Simulation summary

At the RPBE-D3//r2SCAN+rVV10 level, MoCl₅ adsorbed on the amorphous SiO₂ surface carrying 4.1 OH per square nanometre (associative (non-dissociative) adsorption at 0.69 nm⁻²) (remark: the same calculation in r2SCAN+rVV10 missed its lab check; one small patch, and a learned potential made the glass; the surface is metastable, as it has a lower form) shows an adsorption energy (negative if bound) of -0.81 eV.
At the RPBE level, Ni on Si's site paired with one Si vacancy in dinickel silicide in Pnma (remark: the same calculation in r2SCAN missed its lab check on diffusion in compounds) shows an effective formation energy (stoichiometric crystal at 300 °C) of 1.68 eV.
At the HISS + transition-state theory with r2SCAN prefactors level, a-In-Ga-Zn-O (In:Ga:Zn = 5:1:3) containing an H_i defect (model 6 (168 atoms/cell)) (remark: a learned potential made the glass; the activation energy is too high, to judge by measurements) shows an activation energy of the defect's diffusivity (charge +1, 100 to 400 °C) of 1.59 eV and a log10 of the diffusivity's Arrhenius prefactor in cm²/s (charge +1, 100 to 400 °C) of 0.4.
At the PBEsol level, zirconium(IV) oxide in P4₂/nmc (tetragonal structure, in shear on (011) along [100], other stresses relaxed) (remark: not checked against measurements) shows an engineering shear strain at the peak stress of 3.5 %.
According to transition-state theory on r2SCAN+rVV10, the etch step *RhCl + *Cl → RhCl2(g) (the Rh is an adatom, and takes Cl from the terrace) on Rh(111) with 1.0 Cl per nm² on its terrace (0.99 nm² cell) (remark: not checked against measurements; a higher saddle may lie on the way; r2SCAN+rVV10's magnetism here may be an artefact; the products lie above the transition state) has a log10 of the rate constant of crossing the barrier in s⁻¹ (25 °C) of 11.0, a log10 of the rate constant of crossing the barrier in s⁻¹ (250 °C) of 11.7 and a log10 of the rate constant of crossing the barrier in s⁻¹ (600 °C) of 12.1.
According to LC-ωPBE-D3(BJ)/SMD//B3LYP-D4 with no outer waters and a literature proton hydration energy, the acid dissociation [Cu(C₃H₃O₄)(H₂O)₂] ⇌ [Cu(C₃H₂O₄)(H₂O)₂]⁻ + H⁺ in water (ligand, in any protonation state: malonate) (remark: the same calculation in ωB97M-V/SMD missed its lab check; the method's mean absolute error on like measurements is 4.1 log units) has a pKa at 25 °C of 10.1.
According to optB88-vdW//r2SCAN+rVV10, the reaction AlMe2(OiPr) → C5H12AlO* + H* (by C-H scission; AlMe2(OiPr) = isopropoxodimethylaluminium) at a full inhibitor layer of acetylacetone (enol) (bound by Hacac → C5H7O2* + ½ H2; 2.7 per nm²) on pristine Cu(111) (in-plane cell area 1.48 nm²) (remark: not checked against measurements; the inhibitors move aside, over an unknown barrier) has a transition-state energy (relative to the separated reactants) of 0.83 eV, an activation barrier (from the adsorbed state) of 2.23 eV, a shift of the transition-state energy by the inhibitor (inhibited less uninhibited surface, each at its best site) of 1.26 eV and a reaction energy (from the separated reactants to the adsorbed products) of -0.99 eV.
According to rev-vdW-DF2, an ordered monolayer of the sulfonic acid C6H6O3S (R-SO3H → RSO3* + H*, R = phenyl, H* on a surface anion) on pristine (001) facet of monoclinic-phase WO₃ (remark: not checked against measurements; a small difference, which magnifies errors; at one density or more, protons moved, so the layer isn't quite the equation's product) has a reaction energy per added molecule (on going from 1.84 to 3.69 per nm², negative if favourable) of -1.6 eV.
At the r2SCAN+rVV10 level, Y in place of Hf at the 180° domain wall on (010) in polar orthorhombic (Pca21) Hf0.5Zr0.5O2 (with the tetragonal pattern reversed and the polar layers in register, which is locally Pbca, cations ordered in planes that alternate along c, at +1% biaxial strain across the polar axis, charge -1, defect at (0, 0, 0) of the non-polar parent's cell, one defect per 53 Å² of wall, wall moving with oxygen crossing the cation plane) (remark: not checked against measurements; uncorrected for its images' field, which can attract the wall) shows a barrier for the wall to step through the defect (easier direction) of 0.857 eV, a barrier for the wall to step through the defect (harder direction) of 0.886 eV, a highest overall climb for the wall to pass the defect (easier direction) of 0.857 eV and a highest overall climb for the wall to pass the defect (harder direction) of 0.886 eV.
According to DD-r2SCAN, mercury at the silicon position in β-trisilicon tetranitride (net magnetization 1 μB (q = -3), 0 μB (q = -4)) (remark: it has rearranged away from the named sites; one charge is never the lowest (negative U); an unsure charge correction; such values missed their lab check) has a relaxation energy (charge -3, from the geometry of charge -4) of 1.01 eV, a Huang Rhys factor (charge -3, from the geometry of charge -4) of 44, an effective phonon energy (charge -3, along the -3/-4 configuration coordinate) of 19 meV, a relaxation energy (charge -4, from the geometry of charge -3) of 1.04 eV, a Huang Rhys factor (charge -4, from the geometry of charge -3) of 45 and an effective phonon energy (charge -4, along the -3/-4 configuration coordinate) of 19 meV.
At the r2SCAN+rVV10 level, a surface Al atom (bonded to 9 Al, and to O of the adsorbate; 0.2 Å above the adsorbate-free surface's top heavy atom) beside the adsorbed product of the step MoO2Cl2 → MoO2Cl* + Cl* on bare Al(111) surface (adsorbate coverage of 0.91 per nm²) (remark: not fully relaxed in its magnetic state; the product may have lower forms) shows a shortest bond length Al-Al of 2.75 Å, a longest bond length Al-Al of 3.02 Å and a bond length Al-O (to the adsorbate) of 1.82 Å.
According to r2SCAN, an O atom (bonded to 4 In; 3.31 Å from the defect) at an O vacancy (charge 0; the missing O was bonded to 3 In and 1 Zn; nearest metals Zn at 1.5 Å, In at 2.0 Å, In at 2.4 Å, In at 2.7 Å and In at 3.4 Å) in amorphous In-Ga-Zn oxide (In:Ga:Zn = 3:1:2) (remark: not checked against measurements; a learned potential made the glass; includes a lasting rearrangement of the glass; with the core hole its sign may differ) has an initial-state O 1s binding-energy shift (relative to its element's mean in the defect-free film) of 0.13 eV and an initial-state O 1s binding-energy shift (relative to the same atom without the defect) of -0.24 eV.
At the r2SCAN molecular dynamics level, a recoiling O atom in aluminum(III) oxide (α-Al2O3 structure type, 4 coordinating Al atoms, supercell of 190 atoms at 0 K, initial momentum approx. 3° off one of its bonds in the direction of that neighbour, 3° from the vector to a coordinating atom, polar angle 120° from c, Al atom 1.9 Å ahead lying 0.1 Å off the recoil line, individual trajectory with initial kinetic energy 42.8 eV) shows a distance of the struck atom from its site (at 2.48 fs) of 0.55 Å, a distance of the struck atom from its site (at 4 fs) of 0.83 Å, a distance of the struck atom from its site (at 5.79 fs) of 0.95 Å, a distance of the struck atom from its site (at 8.87 fs) of 0.81 Å, a distance of the struck atom from its site (at 12.83 fs) of 0.49 Å and a distance of the struck atom from its site (at 18.31 fs) of 0.23 Å.
According to PBE0-D3(BJ) on r2SCAN+rVV10 geometries, the reaction Si-CH3 + HCl → Si-Cl + CH4 of one molecule with one Si-CH3 bond in organosilicate glass (SiCOH) with CH3/Si = 1/3 (Si₃₀C₁₀O₅₅H₃₀ model) (for one 1.84 Å Si–C bond selected for low transition-state energy, attacked Si coordinated by 3 O and 1 C, leaving C by 3 H and 1 Si, at 110°, 111° and 112° to the breaking bond) (remark: not checked against measurements; the glass is a bond-switching model) has an energy of the molecule beside the bond before it reacts (relative to the free gas and the empty glass) of -0.40 eV.
According to LAK on r2SCAN geometries, a Zn atom (bonded to 5 O; to 6 O without the defect; 2.43 Å from the defect) at an O vacancy (charge +2; the missing O was bonded to 2 In and 2 Zn; nearest metals In at 2.0 Å, Zn at 2.4 Å, In at 2.7 Å, Zn at 2.8 Å and In at 3.4 Å) in amorphous indium gallium zinc oxide with an atomic ratio of In:Ga:Zn = 4:1:1 (remark: such values missed their lab check; a learned potential made the glass; includes a lasting rearrangement of the glass) has a quadrupole coupling C_Q of ⁶⁷Zn of 21.2 MHz.
According to HSE06 on r2SCAN geometries, an In atom (bonded to 5 O at 2.08 to 2.38 Å) in amorphous InGaZnO₄ quenched at 270 K/ps (undefected host, quenched structure no. 7) (remark: such values missed their lab check, which had only other elements; a learned potential made the glass) has a quadrupole coupling C_Q of ¹¹⁵In of 235 MHz.